First-principles data

Within r2SCAN-L, UNiPt$_{4}$ [F-43m] (remark: doubtful: it includes the strain energy of another functional's geometry) is found to have a mixing enthalpy with respect to F-43m UPt$_{5}$ and F-43m UNi$_{5}$ of 97.87 meV atom⁻¹.